{"formula": "ordered AgI₀.₅Br₀.₅", "sg": "Pna2₁", "xc": "r2SCAN+rVV10", "ΔH_f [eV/atom]": -0.30}
{"formula": "titanium monobromide", "sg": "P3̄m1", "xc": "rev-vdW-DF2", "ΔH_f [eV/atom]": -0.76}
{"formula": "La2Lu2Ni3O9", "sg": "C2/m", "xc": "DFT (r2SCAN)", "ΔH_f [eV/atom]": -2.68}
{"formula": "potassium diiodoaurate", "sg": "I4̄2m", "xc": "r2SCAN+rVV10", "ΔH_f [eV/atom]": -0.84}
{"formula": "Sc2TaVC4", "sg": "P63/mmc", "xc": "DFT (r2SCAN)", "ΔH_f [eV/atom]": -0.76}
{"formula": "MgHfF₆", "sg": "P312", "xc": "r2SCAN0", "ΔH_f [eV/atom]": -4.09}
{"formula": "SiH₃(NH₂)", "sg": "Cmc2₁", "xc": "r2SCAN+D4", "ΔH_f [eV/atom]": -0.20}
{"formula": "ordered Cd₀.₅Zn₀.₅As₂", "sg": "F222", "xc": "DFT (r2SCAN)", "ΔH_f [eV/atom]": -0.15}
{"formula": "HoAl3C3", "sg": "P63/mmc", "xc": "DFT (PBE)", "ΔH_f [eV/atom]": -0.30}
{"formula": "RbMo₄O₁₂", "sg": "C2/m", "xc": "r2SCAN+rVV10", "ΔH_f [eV/atom]": -2.17}
{"formula": "Rh₂IrPt", "sg": "P3̄m1", "xc": "DFT (r2SCAN)", "ΔH_f [eV/atom]": 0.00}
{"formula": "molybdenum dichloride dioxide", "sg": "Fmm2", "xc": "vdW-DF3-opt2", "ΔH_f [eV/atom]": -1.63, "expt.": "MoO2Cl2 (phase not stated): formation enthalpy -727 kJ/mol, or -1.51 eV/atom (298 K, hydrolysis calorimetry)"}
{"formula": "Li₁₂Cu₅Al₃", "sg": "Pmm2", "case": "ISPIN = 1", "xc": "DFT (PBE)", "ΔH_f [eV/atom]": -0.09}
{"formula": "EuTa2O6", "sg": "C2/m", "xc": "DFT (PBE)", "ΔH_f [eV/atom]": -2.97}
{"formula": "Li3AuS2", "sg": "Ibam", "xc": "r2SCAN+rVV10", "ΔH_f [eV/atom]": -1.16}
{"formula": "LiBaBr₃", "sg": "Cmcm", "xc": "DFT (r2SCAN)", "ΔH_f [eV/atom]": -2.20}
{"formula": "Li₄LaGe₂", "sg": "R3̄m", "xc": "r2SCAN+rVV10", "ΔH_f [eV/atom]": -0.53}
{"formula": "Ba₃SbBr₃", "sg": "Pm3̄m", "xc": "r2SCAN+rVV10", "ΔH_f [eV/atom]": -2.07}
{"formula": "K3Au3Sb2", "sg": "R-3m", "xc": "HSEsol", "ΔH_f [eV/atom]": -0.48}
{"formula": "Ba₂PI", "sg": "R3̄m", "xc": "hybrid DFT (HSE06)", "ΔH_f [eV/atom]": -1.63}
{"formula": "U₂Fe₃Si", "sg": "P6₃/mmc", "xc": "DFT (r2SCAN)", "ΔH_f [eV/atom]": -0.22}
{"formula": "CdVBr₄", "sg": "P2/m", "xc": "DFT (r2SCAN)", "ΔH_f [eV/atom]": -1.18}
{"formula": "Lu₂FeGa₈", "sg": "P4/mmm", "xc": "DFT (r2SCAN)", "ΔH_f [eV/atom]": -0.41}
{"formula": "NaCl₂", "sg": "C2/m", "xc": "DFT (r2SCAN)", "ΔH_f [eV/atom]": -1.39}
{"formula": "YInN₂", "sg": "Pna2₁", "xc": "DFT (r2SCAN)", "ΔH_f [eV/atom]": -0.91}
{"formula": "BeGaAsTe", "sg": "R3m", "xc": "DFT (r2SCAN)", "ΔH_f [eV/atom]": -0.45}
{"formula": "MgSnAsP", "sg": "Pna21", "xc": "DFT (r2SCAN)", "ΔH_f [eV/atom]": -0.41}
{"formula": "Na₂HgPb", "sg": "F4̄3m", "xc": "DFT (r2SCAN)", "ΔH_f [eV/atom]": -0.25}
{"formula": "EuScO₃", "sg": "R3c", "xc": "DFT (r2SCAN)", "ΔH_f [eV/atom]": -3.46}
{"formula": "MnFeO₃", "sg": "Cc", "xc": "hybrid DFT (HSE06)", "ΔH_f [eV/atom]": -1.80}
{"formula": "SmHg", "sg": "Pm-3m", "xc": "DFT (PBE)", "ΔH_f [eV/atom]": -0.49}
{"formula": "SrMnTeO₆", "sg": "P312", "xc": "r2SCAN+rVV10", "ΔH_f [eV/atom]": -2.10}